DFT results

| formula | case | theory | remark | ¹⁷O quadrupolar coupling constant C_Q [MHz] |
|---|---|---|---|---|
| a-InGaZnO (In:Ga:Zn = 1:3:2) | O atom (bonded to 2 In and 2 Zn; 3.78 Å from the defect) at interstitial H (charge +1; as a hydroxyl; nearest metals Zn at 2.5 Å, Zn at 2.5 Å, In at 2.6 Å, In at 2.7 Å and In at 2.8 Å) | HSE06 on r²SCAN geometries | such values missed their lab check; a learned potential made the glass | 3.75 |